Simulation summary

MgAl2Se2S2 [P2] was studied in HSE (remark: doubtful: it includes the strain energy of another functional's geometry), where its MgAl2Se4–MgAl2S4 mixing energy (P-42m endmembers as reference) equals 3.211 meV/atom.

Within DFT-LDA, MgAl2Se3S [Cm] is found to have a MgAl2Se4–MgAl2S4 mixing energy (P-42m endmembers as reference) of 4.546 meV/atom.